First-principles data

bare Si(100), with buckled dimers (p(2×2)), F atom (bonded to Ta; F-Ta 1.83 Å) of intact adsorbed TaF5, coverage 0.85 per nm²
functional: r²SCAN ΔSCF on r²SCAN+rVV10 geometries
remark: not checked against measurements; partly dissociated, with a bond stretched by over 18%
initial-state contribution to the F 1s XPS shift relative to F bonded to Ta in the isolated TaF<sub>5</sub> molecule, averaged over 5 such atoms: 0.44 eV